DFT results

- NbSbF10 (P-1), (001) surface, ending in F over F and F: r2SCAN+rVV10 outward relaxation of surface F atoms relative to the slab center -0.01 Å
- o-HfO2 (Pca2_1), pair made of hydrogen at an interstitial site and the oxygen vacancy: HSE06 binding energy E_b (isolated defects minus complex) for (V_O–H_i)³⁺ formed from V_O²⁺ + H_i¹⁺ -0.13 eV, binding energy E_b (isolated defects minus complex) for (V_O–H_i)¹⁻ formed from V_O⁰ + H_i¹⁻ 0.73 eV, binding energy E_b (isolated defects minus complex) for (V_O–H_i)³⁻ formed from V_O²⁻ + H_i¹⁻ 0.53 eV
- alpha-N5P3(100) slab (C2/c), terminated by N over PN, from the bulk band edges: HSE06 ionization energy 7.4 eV
- BaS3 (P-421m), P on S's site, site 2c at 0 0.5 0.21: r2SCAN+rVV10 with HSE06 band edges spectral width of the emission at T = 300 K (e⁻ capture, initial q = 0) 0.40 eV